Computed values

ζ-Nb2O5, substitutional lead on the niobium site / r2SCAN with HSE06 band edges (remark: spin-orbit coupling matters here, and is left out; the host's gap is unsure; this method missed its lab check) / trap level Et − Ev (−/3−) 3.19 eV / trap depth Ec − Et (−/3−) 0.87 eV
gaseous SrI2, name: strontium diiodide / binary-encounter-Bethe (BEB) theory on Hartree-Fock orbitals with an ωB97M-V threshold (remark: this method missed its lab check) / peak total electron-impact ionisation cross-section 15.8 Å²
TiSi2 [Fddd], P on Si's site near Si on Ti's site, with a the shortest axis and c the longest / RPBE + defect scattering theory (remark: not checked against measurements; another form has nearly the same energy) / direction-averaged residual resistivity per atomic percent in the dilute limit 26.3 μΩ cm per at.%
monoclinic HfO2 [P21/c], substitutional palladium on the hafnium site, charge +1, spin 1/2, about C1 symmetry, nucleus: Pd with 6 O at 1.94 to 2.11 Å, part of the defect, 2.01 Å from the atom with the most spin / r2SCAN on HSE06 geometries (remark: transition-metal guests' couplings missed their lab check; the orbital term is left out, and may be large) / dipolar ¹⁰⁵Pd hyperfine coupling constant T (A∥ = A_iso + 2T) 6.11 MHz
Zn-Mo codoped zincblende GaN with 25% and 8.33% of the cations replaced, respectively, stress-free, one quasi-random Ga32Zn12Mo4N48 cell / r2SCAN+rVV10 / mean Bader charge on Ga atoms 1.65 e / mean Bader charge on Zn atoms 1.11 e / mean Bader charge on Mo atoms 2.25 e / mean Bader charge on N atoms -1.56 e
reaction Co(iPr-dad)2* → Co(CH3CH(CH3)NCHCNCH(CH3)CH3)(iPr-dad)* + H* on Co/Si-terminated CoSi(100) precovered with 2.6 CH3 per nm², 1.56 nm² cell, iPr-dad: 1,4-diisopropyl-1,4-diazabutadiene / r2SCAN+rVV10//rev-vdW-DF2 (remark: the same calculation in rev-vdW-DF2 missed its lab check on clean surfaces' barriers; the energy of spin polarization is rev-vdW-DF2's; the program warned about an electronic state; the slab's lower magnetic state isn't used) / forward barrier Ea,fwd, referenced to the adsorbed reactant 0.85 eV
amorphous In-Zn mixed oxide with a molar In-to-Zn ratio of 1:5, O atom (neighbours Zn at 1.92 Å (which has 4 O), Zn at 1.98 Å (4 O), Zn at 2.01 Å (4 O), In at 2.25 Å (5 O)), defect-free, quenched sample 1, 1 eV broadening, energy scale calibrated to ZnO's measured peak / r2SCAN with half a core hole (remark: not checked against measurements; a learned potential made the glass) / O K-edge XAS peak cross-section (1st of 3 peaks) 0.85 Mb / σ_peak (O K-edge, 2nd of 3 peaks) 1.12 Mb / O K-edge XANES peak cross-section (peak 3 of 3) 0.41 Mb
WC [P-6m2], rhodium diffusion by exchange with a vacancy, on W's site, paired with a vacancy of W / DFT (r2SCAN) (remark: not checked against measurements; activation energies built on it missed their lab check) / migration energy in the (001) plane 3.96 eV / upper limit on the migration energy for diffusion in all three dimensions 4.35 eV / highest transition-state energy among the impurity hops, referenced to the ground-state impurity–vacancy complex 3.73 eV
bare Al(111), ordered monolayer of the phosphonic acid C10H6F17O3P (R-PO(OH)2 → RPO3* + H2, R = 1H,1H,2H,2H-perfluorodecyl), 2.42 molecules per nm², 1 per cell / optB88-vdW on rev-vdW-DF2 geometries (remark: not checked against measurements; noisy by about 0.05 eV) / bare-surface work function Φ0 4.21 eV
Ge(111) with a single hydrogen atom chemisorbed on each first-layer germanium atom, etch step (*Ge)GeH(OH)2 + HF(g) + H2O(g) → *GeH + GeHF(OH)2(g) + H2O(g) (HF breaking the last Ge-Ge back bond, with H2O as the proton's relay), 1.25 nm² cell / transition-state theory on RPBE//r2SCAN+rVV10 (remark: r2SCAN+rVV10 missed its lab check on barriers; this method's largest rise lies between other states) / log₁₀ of the surface reaction rate constant k (s⁻¹) from the adsorbed state at 25 °C -13.5 / log₁₀ of the surface reaction rate constant k (s⁻¹) from the adsorbed state at 250 °C -2.1 / log₁₀ of the surface reaction rate constant k (s⁻¹) from the adsorbed state at 600 °C 3.9
reaction Cu(iPr-amd)* → Cu* + iPr-amd* on Al-terminated θ-CuAl2(001) precovered with 1.1 iPr-amd per nm², 1.83 nm² cell, iPr-amd: N,N'-diisopropylacetamidinate / harmonic transition-state theory on rev-vdW-DF2 (remark: this method missed its lab check on clean surfaces' barriers; the barrier may be too high, as the path starts above the reactants' lowest state; the saddle has no imaginary mode on a rigid slab; the surface itself rearranges; the layer rearranges into a higher form than its reference, and a lower one may exist; may be too fast, as any rise to the separated fragments isn't counted) / decadic logarithm of the forward rate coefficient in s⁻¹ at 200 °C 1.9 / decadic logarithm of the forward rate coefficient in s⁻¹ at 300 °C 3.9 / decadic logarithm of the forward rate coefficient in s⁻¹ at 400 °C 5.4 / log10 of the reactive sticking coefficient at 300 °C, neglecting site blocking by the layer 0.0
amorphous In-Ga mixed oxide with a molar In-to-Ga ratio of 1:5, Ga atom (bonded to 4 O at 1.85 to 1.89 Å), defect-free, quenched sample 6 / HSE06 on r2SCAN geometries (remark: such values missed their lab check; a learned potential made the glass) / nuclear quadrupole coupling constant C_Q of ⁷¹Ga 25.0 MHz
intermediate of the gas-phase ligand exchange Co(Me-amd)2 + Zn(C2H5)2 → Co(Me-amd)(C2H5) + Zn(Me-amd)(C2H5), quartet, with both the old and the new bonds; Me-amd: N,N'-dimethylacetamidinate / ωB97X-D3(BJ) / ΔS with respect to the free reactants at 298 K and 1 bar -208.8 J/(mol K) / r_Co–Zn (extra reactant–reactant bond) 2.46 Å / Mayer bond order (MBO) of the additional Co–Zn bond linking the reactants 0.18 / r_N–Zn (extra reactant–reactant bond) 2.27 Å / Mayer bond order (MBO) of the additional N–Zn bond linking the reactants 0.21 / net charge of the first reactant fragment from Hirshfeld population analysis 0.06 e
α-Al2O3 [R-3c], defect pair of substitutional carbon on the oxygen site and hydrogen at an interstitial site, net spin 0 μB at charge +1 and 1 μB at charge 0 / DD-r2SCAN (remark: a lower electronic state was found; one vibration describes it poorly; from an extrapolated curve; such barriers missed their lab check, and real ones can be far lower) / ΔEb for electron capture, q = +1 (classical, from potential energy curves along the configuration coordinate) 0.23 eV
the reaction SiH4* + F* → SiH3* + HF* on Si-terminated NbSi2(10-12) precovered with 16.3 F per nm², 1.53 nm² cell / rev-vdW-DF2 (remark: this method missed its lab check on clean surfaces' barriers; the surface itself rearranges; it may split as it lands; the layer rearranges into a higher form than its reference, and a lower one may exist; the layer has a lower arrangement that the search missed; may include a further rebuilding of the surface; only an estimate, as no saddle converged) / activation barrier with respect to the separately adsorbed reactants 2.79 eV
the gas-phase ligand exchange ZnH(C2H5) + SiH4 → ZnH2 + SiH3CH2CH3 / transition-state theory with Eckart tunneling on ωB97M-V//ωB97X-D3(BJ) (remark: not checked against measurements) / log10(k∞/cm³ molecule⁻¹ s⁻¹) at 100 °C -32.0 / log10(k∞/cm³ molecule⁻¹ s⁻¹) at 200 °C -28.0 / log10(k∞/cm³ molecule⁻¹ s⁻¹) at 300 °C -25.4 / log10(k∞/cm³ molecule⁻¹ s⁻¹) at 400 °C -23.5
monoclinic Ga2O3, defect pair of substitutional fluorine on the oxygen site and substitutional iron on the gallium site, charge +1, spin 5/2, on the O site with 3 Ga at a mean 1.91 Å and the Ga site with 6 O at a mean 2.00 Å, about C1 symmetry, nucleus: Fe with 5 O at 1.93 to 2.10 Å and 1 F at 2.19 Å, part of the defect and with the most spin / PBEsol on HSE06 geometries (remark: transition-metal guests' couplings missed their lab check; the orbital term is left out, and may be large) / ⁵⁷Fe Fermi contact coupling -15.2 MHz / iron-57 axial hyperfine constant (A∥ − A_iso)/2 0.26 MHz
reaction Mo((CH3)3CN)2(N(CH3)2)2* → Mo((CH3)3CN)2(N(CH3)2)* + N(CH3)2* on Si-terminated tetragonal MoSi2(112) precovered with 4.8 Cl per nm², 1.65 nm² cell / harmonic transition-state theory on RPBE//rev-vdW-DF2 (remark: the surface itself rearranges; the layer rearranges into a higher form than its reference, and a lower one may exist; any barrier to entering the layer is left out; may be too fast, as any rise to the separated fragments isn't counted) / log10 of the reactive sticking coefficient at 300 °C, neglecting site blocking by the layer -50.1
amorphous SiO2 surface with 4.1 OH groups per nm², band of the bend of OH bonded to Si (the higher in wavenumber of 2 such; 2 modes per cell) at the reacting site before the step O-H* + O-MoCl4* → (O)2MoCl3* + HCl (earlier: MoCl5 binds at O-H and loses Cl as HCl), 1.5 nm² cell / DFT-PBEsol (remark: such values missed their lab check in r2SCAN+rVV10; one small patch, and a learned potential made the glass) / intensity-weighted ⟨ν̃_harm⟩ 873 cm^-1
fluorinated wurtzite ZnO(0001), with 5.6 bridging F per nm², etch step *ZnF2 + HCl(g) → *ZnF2-Cl + H (on 1 F), where Cl is shared with Zn (HCl splitting its H-Cl bond), 1.08 nm² cell / r2SCAN+rVV10 (remark: the polar slab has an unscreened field) / slab valence band maximum (VBM) including surface states, relative to vacuum, before reaction -6.82 eV / vacuum-referenced lowest unoccupied eigenvalue of the slab prior to the step -5.23 eV
wurtzite GaN [P63mc], defect pair of substitutional beryllium on the gallium site and beryllium at an interstitial site, charge +1 / DFT (r2SCAN) (remark: such values missed their lab check, which had only other elements) / Ga 2p binding-energy shift from the defect-free crystal in the initial-state approximation (average of 2 atoms 2.9 Å from the defect center) 0.85 eV / Ga 2p binding-energy shift from the defect-free crystal in the initial-state approximation (average of 2 atoms 3.1 Å from the defect center) 0.57 eV / initial-state shift in Ga 2p core-electron binding energy (ΔCEBE) from its perfect-crystal value, for a single atom 3.2 Å from the defect center 0.61 eV / initial-state shift in Ga 2p core-electron binding energy (ΔCEBE) from its perfect-crystal value, for a single atom 3.5 Å from the defect center 0.24 eV / Ga 2p binding-energy shift from the defect-free crystal in the initial-state approximation (average of 2 atoms 3.6 Å from the defect center) 0.24 eV / initial-state shift in Ga 2p core-electron binding energy (ΔCEBE) from its perfect-crystal value, for a single atom 4.7 Å from the defect center 0.68 eV
bilayer of GaSe-type In2SSe (S-In-In-Se from the bottom) on InSe in AbbA CbbC stacking, sites lettered from the bottom, anions in capitals, strained to a common lattice / optB86b-vdW (remark: not checked against measurements) / VBM relative to the vacuum level above -5.767 eV / CB edge position vs. top vacuum level -4.739 eV
ZrSiO4 [I41/amd], defect pair of substitutional nitrogen on the oxygen site and substitutional phosphorus on the silicon site, charge -1, spin 1/2, about C1 symmetry, nucleus: O with 1 Si at 1.61 Å and 2 Zr at 2.19 to 2.21 Å, 2.21 Å from the atom with the most spin / hybrid DFT (HSE06) (remark: this charge is never the stable one) / principal component of A(¹⁷O) with the smallest absolute value 3.03 MHz / intermediate-magnitude principal value of the ¹⁷O hyperfine tensor 7.78 MHz / ¹⁷O principal hyperfine coupling constant (largest in magnitude) 8.24 MHz / core contribution to the ¹⁷O Fermi contact term 0.48 MHz
amorphous In-Ga-Zn oxide (In:Ga:Zn = 1:3:6), Zn atom (bonded to 4 O; 2.71 Å from the defect) at an O vacancy (charge +2; the missing O was bonded to 1 Ga and 2 Zn; nearest metals Zn at 1.8 Å, Ga at 2.4 Å, Zn at 2.5 Å, Zn at 2.7 Å and Ga at 2.8 Å) / DFT (r2SCAN) (remark: such values missed their lab check; a learned potential made the glass; includes a lasting rearrangement of the glass) / ⁶⁷Zn quadrupole coupling C_Q (eQV_zz/h) 37.9 MHz / electric field gradient asymmetry parameter 0.21